Computed values

At the EAM (force field) level, Zr3PtCu2Al3 (#189) (remark: doubtful: it relaxed to a cell whose proportions differ from the given one's by over 8%) shows a Hill shear modulus of 20.88 GPa, a Hill-averaged Young's modulus of 58.98 GPa, a c11 of 142.6 GPa, a c12 of 108.9 GPa, a c13 of 100.4 GPa and a c33 of 117.1 GPa.

According to SevenNet-l3i5 (machine-learned potential), AgHg2ScSe4 (#121) has a Hill shear modulus of 9.74 GPa, a Hill-averaged Young's modulus of 27.02 GPa, a c11 of 48.46 GPa, a c12 of 36.76 GPa, a c13 of 35.82 GPa and a c33 of 46.00 GPa.

At the PET-OMat-S (machine-learned potential) level, Ag3Sb11 (#8) shows a Hill shear modulus of 9.77 GPa, a Hill-averaged Young's modulus of 25.76 GPa, a VRH Poisson's ratio of 0.318, a v_L (polycrystal) of 2.526 km s⁻¹, a polycrystalline transverse sound velocity of 1.305 km s⁻¹ and an elastic Debye temperature θ_D of 133.8 K.

At the SevenNet-l3i5 (machine-learned potential) level, SnPb3Cl8 (#8) shows a Hill shear modulus of 6.98 GPa, a Hill-averaged Young's modulus of 18.29 GPa, a frequency of the highest optical mode at Γ in the computed cell of 199.1 1/cm, an excess enthalpy over a mechanical mixture of P21/m PbCl2 and P21/m SnCl2 of 0.841 meV/atom, a VRH Poisson's ratio of 0.311 and a v_L (polycrystal) of 2.347 km s⁻¹.

At the PET-MAD-S 1.6 (machine-learned potential) level, Li2ZnGeS4 (#121) shows a Hill shear modulus of 23.08 GPa, a Hill-averaged Young's modulus of 59.62 GPa, a c11 of 71.58 GPa, a c12 of 47.38 GPa, a c13 of 33.24 GPa and a c33 of 62.88 GPa.

At the PBEsol level, BaHfN2 (#129) shows a Hill shear modulus of 42.91 GPa, a Hill-averaged Young's modulus of 114.5 GPa, a c11 of 175.7 GPa, a c12 of 128.6 GPa and a c13 of 78.48 GPa.

According to MACE-MPA-0 (machine-learned potential), Ni4Ag4Ge (#139) has a Hill shear modulus of 36.69 GPa, a Hill-averaged Young's modulus of 99.15 GPa, a c11 of 158.1 GPa, a c12 of 67.35 GPa, a c13 of 101.2 GPa and a c33 of 148.6 GPa.

At the LDA level, PbGe2Br6 (#12) (remark: doubtful: it relaxed to a cell whose proportions differ from the given one's by over 8%) shows a Hill shear modulus of 5.18 GPa, a Hill-averaged Young's modulus of 13.58 GPa, a VRH Poisson's ratio of 0.312, a v_L (polycrystal) of 2.092 km s⁻¹ and a polycrystalline transverse sound velocity of 1.093 km s⁻¹.

According to PBE0-1/3, Ba2InRh3O8 (#160) has a Hill shear modulus of 25.62 GPa, a Hill-averaged Young's modulus of 72.18 GPa, a c11 of 230.7 GPa, a c12 of 106.4 GPa, a c13 of 75.50 GPa and a c33 of 212.4 GPa.

According to PET-MAD-S 1.6 (machine-learned potential), Ga3AlP2Sb2 (#156) has a Hill shear modulus of 36.24 GPa, a Hill-averaged Young's modulus of 91.07 GPa, a c11 of 111.9 GPa, a c12 of 41.41 GPa, a c13 of 28.25 GPa and a c33 of 142.5 GPa.

At the PET-OMAD-S+D3(BJ) (machine-learned potential) level, KNa2SbS2Se2 (Fmm2) shows a Hill shear modulus of 15.28 GPa, a Hill-averaged Young's modulus of 38.00 GPa, a frequency of the highest optical mode at Γ in the computed cell of 371.6 1/cm, a VRH Poisson's ratio of 0.243, a v_L (polycrystal) of 3.485 km s⁻¹ and a polycrystalline transverse sound velocity of 2.030 km s⁻¹.

According to PBEsol, Ga4B2PSb5 (#156) has a Hill shear modulus of 42.22 GPa, a Hill-averaged Young's modulus of 104.8 GPa, a c11 of 125.7 GPa, a c12 of 37.32 GPa, a c13 of 32.16 GPa and a c33 of 152.1 GPa.

At the PET-OMat-S (machine-learned potential) level, IrNiSi4 (#123) shows a Hill shear modulus of 41.32 GPa, a Hill-averaged Young's modulus of 114.2 GPa, a c11 of 226.3 GPa, a c12 of 103.2 GPa, a c13 of 144.6 GPa and a c33 of 214.5 GPa.

According to MACE-MPA-0 (machine-learned potential), MgPb2SnSe2S2 (#10) has a Hill shear modulus of 21.23 GPa, a Hill-averaged Young's modulus of 55.87 GPa, a frequency of the highest optical mode at Γ in the computed cell of 220.4 1/cm, a VRH Poisson's ratio of 0.316, a v_L (polycrystal) of 3.562 km s⁻¹ and a polycrystalline transverse sound velocity of 1.848 km s⁻¹.

At the PET-OMAD-S (machine-learned potential) level, Y4Se3S (#221) shows a Hill shear modulus of 30.17 GPa, a Hill-averaged Young's modulus of 80.79 GPa, a c11 of 217.1 GPa, a c12 of 16.65 GPa, a c44 of 9.34 GPa and a VRH Poisson's ratio of 0.339.

According to PET-MAD-S 1.6 (machine-learned potential), Pb2CGe (#186) has a Hill shear modulus of 23.80 GPa, a Hill-averaged Young's modulus of 62.43 GPa, a c11 of 83.46 GPa, a c12 of 39.65 GPa, a c13 of 37.67 GPa and a c33 of 101.5 GPa.

According to PET-OMAD-S (machine-learned potential), IrPt2 (P-3m1) has a Hill shear modulus of 111.2 GPa, a Hill-averaged Young's modulus of 295.9 GPa, a c11 of 448.3 GPa, a c12 of 226.0 GPa, a c13 of 200.6 GPa and a c33 of 477.6 GPa.

At the PBEsol level, FrRbK2OBr2 (#107) shows a Hill shear modulus of 6.51 GPa, a Hill-averaged Young's modulus of 16.99 GPa, a c11 of 33.95 GPa, a c12 of 9.50 GPa and a c13 of 5.92 GPa.

According to MACE-MPA-0 (machine-learned potential), Pb3HfTi2O9 (#99) has a Hill shear modulus of 22.09 GPa, a Hill-averaged Young's modulus of 59.90 GPa, a c11 of 181.0 GPa, a c12 of 83.35 GPa, a c13 of 59.10 GPa and a c33 of 49.66 GPa.

At the PET-OMat-S (machine-learned potential) level, LaRuSn (#129) shows a Hill shear modulus of 26.64 GPa, a Hill-averaged Young's modulus of 70.33 GPa, a c11 of 128.8 GPa, a c12 of 58.55 GPa, a c13 of 34.76 GPa and a c33 of 89.87 GPa.

At the MACE-MPA-0 (machine-learned potential) level, Ti3WPt2 (#123) shows a Hill shear modulus of 62.79 GPa, a Hill-averaged Young's modulus of 169.8 GPa, a c11 of 253.8 GPa, a c12 of 169.8 GPa, a c13 of 150.6 GPa and a c33 of 273.2 GPa.

At the r2SCAN+rVV10 level, In2SnCl2Br2 (#12) shows a Hill shear modulus of 5.01 GPa, a Hill-averaged Young's modulus of 13.87 GPa, a VRH Poisson's ratio of 0.384, a v_L (polycrystal) of 2.474 km s⁻¹ and a polycrystalline transverse sound velocity of 1.074 km s⁻¹.

At the SevenNet-0 (machine-learned potential) level, BaSrCaB2O6 (Cm) shows a Hill shear modulus of 34.89 GPa, a Hill-averaged Young's modulus of 90.88 GPa, a frequency of the highest optical mode at Γ in the computed cell of 1200 1/cm, a VRH Poisson's ratio of 0.302, a v_L (polycrystal) of 5.399 km s⁻¹ and a polycrystalline transverse sound velocity of 2.874 km s⁻¹.

According to PBEsol, MgLuAlO4 (#74) has a Hill shear modulus of 76.86 GPa, a Hill-averaged Young's modulus of 196.9 GPa, a VRH Poisson's ratio of 0.281, a v_L (polycrystal) of 6.496 km s⁻¹ and a polycrystalline transverse sound velocity of 3.583 km s⁻¹.